Simulation summary

ReOs$_3$ [P6$_3$/mmc, hexagonal] by r2SCAN meta-GGA → net magnetic moment μ 0.00 μ_B/atom
Ta$_9$Co$_8$CuGa$_2$Ge$_7$ [I$\bar{4}$m2, tetragonal], (107) facet, no spin by r2SCAN meta-GGA (remark: may be polar) → γ$_{surf}$ 2.59 J/m^2
low-temperature monoclinic barium bismuthate [P2$_1$/c, monoclinic] by r2SCAN meta-GGA → crystal density 7.90 g/cc, signed distance to the hull of all other phases (positive above) -21 meV per atom, atomization energy per atom 4.56 eV atom⁻¹; vs experiment: BaBiO3 (orthorhombic): density = 7.88 g/cm³
Sr4TiTa3O12 [Cmmm] by r2SCAN meta-GGA → incompressibility 193 GPa
Nd2Zn6Ge3 [P-62m], (21-31) surface by r2SCAN meta-GGA → γ$_{surf}$ 1.11 J/m^2
ErWB$_4$ [P6/mmm, hexagonal], (10$\bar{1}$2) facet by r2SCAN meta-GGA → γ$_{surf}$ 1.92 J/m^2
InSbTe$_4$ [C2/m, monoclinic] by r2SCAN+rVV10 → volume 31.1 Å³/atom
TiMo$_2$Ge [Fm$\bar{3}$m, cubic] by DFT (PBEsol) → net magnetic moment μ 0.00 μ_B/atom
Sm$_4$Ti$_3$O$_{12}$ [R$\bar{3}$, rhombohedral], temperature: 300 by Boltzmann equation in the hybrid HSE06 → Tr(κ$_{ph}$)/3 at room temperature at the HSE06 level 1.66 W m-1 K-1, HSE06 Boltzmann-transport lattice thermal conductivity κ$_l$ along the poorest-conducting direction at room temperature 1.48 W m-1 K-1, κ$_L$ anisotropy (max/min) at room temperature from the HSE06 phonon BTE 1.17, mean fractional phonon linewidth ⟨Γ/ω⟩ at room temperature from HSE06 6.6 %, off-diagonal fraction κ$_{OD}$/κ$_L$ at room temperature from phonon Boltzmann transport at the HSE06 level 49.93 %
MnGeO$_4$ [Cmmm, orthorhombic], temperature: 300, grain: 20 by Boltzmann equation in r2SCAN (remark: without scattering by spins) → average κ$_L$ at room temperature (BTE, r2SCAN) 45.38 W m-1 K-1, minimum principal component of κ$_{ph}$(300 K) from the BTE at the r²SCAN level 31.13 W m-1 K-1, anisotropy factor κ$_{lat}$(max)/κ$_{lat}$(min) at room temperature from the BTE with the r2SCAN meta-GGA 2.11, r²SCAN κ$_l$,avg at room temperature and grain size d = 20 nm 13.1 W m-1 K-1
Bi$_2$GeO$_5$ [Cmc2$_1$, orthorhombic] by HSE06 with spin-orbit coupling → offset of the smallest direct gap above the band gap from the HSE06 hybrid functional with spin-orbit interaction 0.16 eV
Ca2IrNbO6 [#14] by r2SCAN meta-GGA → volume 11.8 Å³/atom